First-principles data

Compound; Space group; Theory; Volume per atom [Å³ per atom]
TlCrF6; R-3; LDA; 12.4